Formula & Symmetry & Case & Functional & Remark & Electron effective mass [m_e] \\
\hline
tetragonal sodium manganese gold phosphide (NaMn$_2$AuP$_2$) & I4mm & - & r2SCAN & - & 0.95 \\
monoclinic Ba$_2$Sn(BO$_3$)$_2$ & C2/m & - & r2SCAN & - & 0.89 \\
tetragonal RbTlH$_2$S$_2$ & I4/m & - & r2SCAN & - & 0.36 \\
orthorhombic CsIO$_3$ & Pmn2$_1$ & carriers: both & HSE06 with spin-orbit coupling where it matters & - & 0.68 \\
rhombohedral HgGa$_4$As$_4$Se & R3m & - & r2SCAN+rVV10 & - & 0.05 \\
NaNbN2 & Fd-3m & - & r2SCAN+rVV10 & - & 0.16 \\
tetragonal TlFeOF$_2$ & P4/mmm & - & r2SCAN & or more & 50.00 \\
cubic cesium manganese vanadium bromide (Cs$_2$MnVBr$_6$) & Fm-3m & - & r2SCAN+U+rVV10 & - & 0.69 \\
orthorhombic GaSi$_2$P & Pmm2 & - & r2SCAN & - & 0.36 \\
tetragonal Li$_2$(OH)F & I4mm & - & r2SCAN+rVV10 & - & 0.78 \\
monoclinic calcium iron nitride (Ca$_2$FeN$_2$) & C2/m & - & r2SCAN & - & 1.13 \\
rhombohedral gallium chromium sulfide (GaCr$_3$S$_6$) & R3 & - & r2SCAN & - & 1.26 \\
orthorhombic Ag$_2$GeS$_3$ & Cmc2$_1$ & - & r2SCAN & - & 0.20 \\
HgZnS2 & Pmc21 & - & r2SCAN+rVV10 & - & 0.13 \\
Tl3NbS4 & I-43m & - & r2SCAN+rVV10 & - & 1.71 \\
defect chalcopyrite HgIn$_2$Se$_4$ & - & - & r2SCAN & - & 0.13 \\
hexagonal ordered InTe$_{0.5}$Se$_{0.5}$ & P6$_3$mc & - & r2SCAN & - & 0.17 \\
rhombohedral LaSI & R-3m & - & r2SCAN & - & 1.41 \\
monoclinic Lu$_2$Br$_2$Cl & C2/m & - & r2SCAN & - & 1.77 \\
Li2Ca3AgSb3 & Amm2 & - & r2SCAN & - & 0.37 \\
trigonal YSnSbO$_6$ & P321 & - & r2SCAN & - & 0.39 \\
orthorhombic potassium copper tin telluride (K$_2$Cu$_2$SnTe$_4$) & Fmm2 & - & r2SCAN+rVV10 & - & 0.37 \\
monoclinic AlSbO$_4$ & P2/c & - & r2SCAN & - & 0.34 \\
Ca3FeAs3 & Pnma & - & r2SCAN & - & 2.41 \\
cubic Ag$_3$AsO$_4$ & P-43n & - & r2SCAN & - & 0.29 \\
BaGaSbO & Pmn21 & - & r2SCAN & - & 0.17 \\
monoclinic Ga$_3$BO$_6$ & Cm & - & r2SCAN & - & 0.40 \\
monoclinic Na$_5$AgSb$_2$S$_6$ & Pm & - & r2SCAN & - & 0.64 \\
cubic barium titanium tin oxide (Ba$_4$TiSn$_3$O$_{12}$) & Im-3m & - & r2SCAN & - & 0.36 \\
tetragonal MgMnSeS & P4/nmm & - & r2SCAN & - & 1.52 \\
SrCd2As2 & P-3m1 & - & r2SCAN+rVV10 & - & 0.09 \\
trigonal manganese bromide (MnBr$_2$) & P-3m1 & - & r2SCAN+U & - & 1.66 \\